DFT results

## monoclinic ordered PbSe₁.₅S₀.₅ [Pm, no. 6]
r2SCAN results
remark: doubtful: the cell and its end members may not have kept one structure
energy of mixing from PbSe2 and PbS2 in the Pnnm structure: 2.470 meV/atom

## orthorhombic PbSSe [Pmn2₁, no. 31]
WC results
remark: doubtful: the cell and its end members may not have kept one structure
energy of mixing from PbSe2 and PbS2 in the Pnnm structure: 11.29 meV/atom

## monoclinic ordered PbSe₀.₅S₁.₅ [Pm, no. 6]
PBEsol results
remark: doubtful: the cell and its end members may not have kept one structure
energy of mixing from PbSe2 and PbS2 in the Pnnm structure: -3.991 meV/atom